DFT-HSE06 predicts that S on As's site with added H near the interface of Al2O3 on As-terminated In0.5Ga0.5As(001) (4.0 Å into the In0.5Ga0.5As from interface 1, the upper As-terminated (001) face of In0.5Ga0.5As against Al2O3) (remark: one site in one model; not checked against measurements) has an E$_{bind}$ of H (isolated-atom reference, positive = stable against loss of the atom), same charge +1 with and without the atom of 1.08 eV, an E$_{bind}$ of H (isolated-atom reference, positive = stable against loss of the atom), same charge 0 with and without the atom of 2.39 eV, an energy released on binding a free H atom with the Fermi level in the middle of the In$_{0.5}$Ga$_{0.5}$As band gap of 1.71 eV and an energy released on binding a free H atom with the Fermi level at the bottom of the In$_{0.5}$Ga$_{0.5}$As conduction band of 1.96 eV. rev-vdW-DF2//r2SCAN+rVV10 predicts that the reaction GaBr2* + F* + SiBr4(g) → GaBr3* + SiFBr3(g) at a top Ga atom (originally bonded to 5 F) on fivefold site on the (01-12) surface of GaF$_{3}$ (2.01 nm² cell) (remark: not checked against measurements; a state may be metastable) has a ΔE$_{rxn}$ for the ligand-uptake step of 0.05 eV.